Simulation summary

Calculations on CsCu$_3$S$_2$ (P$\bar{3}$m1, No. 164) (temperature: 300) with derived from AMSET without the carriers' screening of phonons (r2SCAN's bands fitted to HSE06's, with spin-orbit coupling), and from the phonons' Boltzmann equation (r2SCAN) yield a peak figure of merit with holes at 900 K for the lattice scaled from 300 K of 0.83. Calculations on ZnAs (Pbca) (temperature: 300) with derived from AMSET without the carriers' screening of phonons (r2SCAN's bands fitted to HSE06's, with spin-orbit coupling), and from the phonons' Boltzmann equation (r2SCAN+rVV10) yield a peak figure of merit with holes at 900 K for the lattice scaled from 300 K of 1.26.